r²SCAN gives the Kᵢ defect in baddeleyite-type HfO₂ (in the lowest-energy configuration along its migration path) (remark: a rival form or path lies close; not checked against measurements) a trace of the relaxation volume tensor for q = +1, EF at the VBM of 14.7 Å3 and a charge-state +1 relaxation volume, Fermi level pinned to the conduction band edge of 15.5 Å3.
ωB97X-D3(BJ) gives gaseous Mo(CO)2(PH3)⁻ (doublet, anion of: dicarbonyl(phosphine)molybdenum) a central atom–ligand distance d(Mo–C) of 1.882 Å, an internuclear separation R(Mo–P) of 2.282 Å, a θ_C-Mo-C of 84 deg and a C–Mo–P interatomic angle of 84 deg.